First-principles data

Within r2SCAN+D3(BJ)-ATM, a (11-20)-oriented IrO3 surface [R-3c] (4.8 Å thick layer) is found to have an average DOS within approximately ±0.2 eV of the Fermi level of 0.449 states/eV per atom.
Within mBEEF, a (100)-oriented Ag2Al2Ba surface [I4/mmm] (8.9 Å thick layer) is found to have an average DOS within approximately ±0.2 eV of the Fermi level of 0.613 states/eV per atom.
Within DFT-PBEsol, CoFe2Se4 [C2/m] is found to have an average DOS within approximately ±0.2 eV of the Fermi level of 0.841 states/eV per atom, a spin polarisation in the vicinity of the Fermi level of -19.93 % and a largest atomic spin magnetic moment of 1.111 μB.
Within v2-sregTM, the (11-20) surface of CoAuIn [P3m1] (8.9 Å film) is found to have an average DOS within approximately ±0.2 eV of the Fermi level of 0.566 states/eV per atom, a spin polarisation in the vicinity of the Fermi level of -32.06 % and a largest atomic spin magnetic moment of 1.702 μB.
Within DFT-HSE06, a (100)-oriented AgSn surface [I4/m] (10.6 Å thick layer) is found to have an average DOS within approximately ±0.2 eV of the Fermi level of 0.390 states/eV per atom.
Within DFT-PBEsol, a (11-20)-oriented AgIr3Sc4 surface [R-3m] (6.8 Å thick layer) is found to have an average DOS within approximately ±0.2 eV of the Fermi level of 0.656 states/eV per atom.
Within DFT-PBEsol, the (001) surface of VSi2O6 [C2/c] (7.5 Å film) is found to have an average DOS within approximately ±0.2 eV of the Fermi level of 0.320 states/eV per atom, a spin polarisation in the vicinity of the Fermi level of 99.59 % and a largest atomic spin magnetic moment of 1.576 μB.
Within DFT-PBEsol, a (010)-oriented RhTa5 surface [Cmmm] (6.8 Å thick layer) is found to have an average DOS within approximately ±0.2 eV of the Fermi level of 0.996 states/eV per atom.